Calculated properties

| compound | case | method | remark | d_min(Ni-Si) at the Ni solute [Å] | d_min(Ni-Ti) at the Ni solute [Å] | Bader charge of solute Ni [e] | site volume of the Ni solute from Voronoi tessellation [Å3] |
|---|---|---|---|---|---|---|---|
| Ni substituting for Ti at the coincidence interface of C54 TiSi2(001) with two sheets of graphene | most stable site, one solute atom per 0.59 nm², matched at 1:4 surface cells, rotated by 0.1°, graphene strained by -2.8% and -3.4%, with a the shortest axis and c the longest | r2SCAN+rVV10 | an idealized interface, with no sites tried inside the graphene | 2.26 | 2.94 | -0.45 | 14.7 |